Calculations on Ag5Sn (C2) (-3% biaxial strain in the (100) plane, other dimensions held) with PET-MAD-S 1.6 (machine-learned potential) yield an energy difference ΔE with respect to the unstrained lattice of 20.94 meV atom⁻¹ and a direction-averaged in-plane stress σip (positive for tension) of -6.654 GPa.

With GFN1-xTB (tight binding), we obtain for In5GaP5As (P3m1) (+1% biaxial strain in the (11-20) plane) an energy difference ΔE with respect to the unstrained lattice of 1.720 meV atom⁻¹ and a direction-averaged in-plane stress σip (positive for tension) of 1.090 GPa.

Calculations on aluminum antimonide (AlSb) (P63/mmc) (+2% biaxial strain in the (0001) plane, other dimensions held) with r²SCAN (remark: doubtful) yield an energy difference ΔE with respect to the unstrained lattice of 7.859 meV atom⁻¹.

Calculations on hafnium monosulfide (HfS) (I41md) (-3% biaxial strain in the (001) plane) with BEEF-vdW yield an energy difference ΔE with respect to the unstrained lattice of 31.70 meV atom⁻¹ and a direction-averaged in-plane stress σip (positive for tension) of -10.05 GPa.

With BEEF-vdW, we obtain for HgZn2SeTe2 (Imm2) (+1% uniaxial strain along [010]) an energy difference ΔE with respect to the unstrained lattice of 0.467 meV atom⁻¹ and a uniaxial stress (+ tensile, − compressive) of 0.468 GPa.

With r²SCAN, we obtain for cubic SrTiO3 (Pm-3m) (+1.12% shear strain between [110] and [001]) an energy difference ΔE with respect to the unstrained lattice of 0.577 meV atom⁻¹ and a shear stress τ of 1.368 GPa.

Calculations on W3MoS2Se6 (P3m1) (-0.75% biaxial strain in the (0001) plane) with rVV10 yield an energy difference ΔE with respect to the unstrained lattice of 1.617 meV atom⁻¹ and a direction-averaged in-plane stress σip (positive for tension) of -1.692 GPa.

Calculations on BaCaMgTe3 (Cmcm) (+3% biaxial strain in the (100) plane, other dimensions held) with PET-OMat-S (machine-learned potential) yield an energy difference ΔE with respect to the unstrained lattice of 8.414 meV atom⁻¹ and a direction-averaged in-plane stress σip (positive for tension) of 1.148 GPa.

With PET-OMAD-S (machine-learned potential), we obtain for Mg6ZnO7 (I4/mmm) (+0.8% biaxial strain in the (110) plane) an energy difference ΔE with respect to the unstrained lattice of 1.135 meV atom⁻¹ and a direction-averaged in-plane stress σip (positive for tension) of 2.392 GPa.

With PET-OMAD-S+D3(BJ) (machine-learned potential), we obtain for strontium metatantalate (SrTa2O6) (C2/m) (+3.6% shear strain between [100] and [010]) an energy difference ΔE with respect to the unstrained lattice of 2.478 meV atom⁻¹ and a shear stress τ of 1.557 GPa.

With GGA-PBEsol, we obtain for CsRbTeF6 (P3) (+0.5% biaxial strain in the (0001) plane) an energy difference ΔE with respect to the unstrained lattice of 0.108 meV atom⁻¹ and a direction-averaged in-plane stress σip (positive for tension) of 0.184 GPa.

Calculations on MgInBr2Cl (P4/mmm) (+3% uniaxial strain along [110]) with SevenNet-0 (machine-learned potential) yield an energy difference ΔE with respect to the unstrained lattice of 2.188 meV atom⁻¹ and a uniaxial stress (+ tensile, − compressive) of 0.820 GPa.